First-principles data

tetragonal ZnPt2MgSr (#119), Sr-site Y (YSr), 1 in 5 by r2SCAN -> average DOS within approximately ±0.4 eV of the Fermi level 0.360 states/eV per atom
monoclinic SnHfGe2O8 (#12), neutral O vacancy (VO) (next to 2 Ge and 1 Sn), 36-atom cell, from the pure elements by HSE06 -> energy of formation 3.97 eV
triclinic ordered W0.5Mo4.5Ge2Si (#1), Si-site Al (AlSi) (next to 10 Mo), 1 in 4 by HSE06 -> average DOS within approximately ±0.4 eV of the Fermi level 0.433 states/eV per atom
monoclinic ordered CaS0.8Se0.2 (010) surface (#12), 6.0 Å film by PET-OMat-S (machine-learned potential) -> E_surf 0.94 J/m2